Simulation summary

ReTeSeCl4 in I-4 by HSE06+D3 → theoretical bandgap 3.25 eV
silica in P2/m, No. 10 by HSE06 → theoretical bandgap 7.42 eV [experimental value: SiO2 (amorphous, fused silica): band gap 9.0 eV (298 K)]
rock-salt strontium oxide in Fm3̄m, No. 225 by HSEsol → theoretical bandgap 4.68 eV [experimental value: band gap 5.8 eV]
Li8ZnBe7O12 in P1 by HSE06 → theoretical bandgap 6.62 eV
Pb₃Ir₂S₃ in R3̄, No. 148 by HSE06 → theoretical bandgap 0.58 eV
SrBe3O4 in P6322 by HSE06 → theoretical bandgap 5.81 eV
Sr₃Cd₃Si₄O₁₄ in Cm, No. 8 by HSE06 → theoretical bandgap 4.43 eV
boron oxide in I4̄3d, No. 220 by r2SCAN → theoretical bandgap 6.62 eV [experimental value: B2O3 (amorphous): optical gap 7.2 eV (UV absorption edge)]
Zr16Nb3N19 in R-3 by r2SCAN → theoretical bandgap 0.00 eV
KTi₂Ta₄Bi₂ in I4/mmm, No. 139 by r2SCAN → theoretical bandgap 0.00 eV
Ag₁₆PdTa₁₅O₄₇F in P1, No. 1 by r2SCANh → theoretical bandgap 2.07 eV
Rb₃Ta₃W₁₃S₃₂ in P6̄, No. 174 by DD-r2SCANH with spin-orbit coupling → theoretical bandgap 2.14 eV
Li₂GdSiN₃ in C2/m, No. 12 by r2SCAN → theoretical bandgap 2.68 eV
Y₅Si₄ in Pnma, No. 62 by LDA → theoretical bandgap 0.00 eV
CuZn23O24 in Cmmm by r2SCANh → theoretical bandgap 2.06 eV
sodium tetrathiotantalate in P4̄2₁c, No. 114 by HSE06 → theoretical bandgap 3.18 eV